## triclinic YTiAu6 (P1, No. 1)
r²SCAN results
mean atomic volume: 18.3 Å^3/atom